Computed values

formula & case & functional & remark & excess of α over β electrons at an interatomic distance of 0.125 Å & excess of α over β electrons at an interatomic distance of 1.8 Å \\
\hline
system of two uncharged Si atoms in free space & unrestricted formalism, lowest electronic state obtained & scalar-relativistic CCSD(T) & unlike r2SCAN's & 2 & 0.00 \\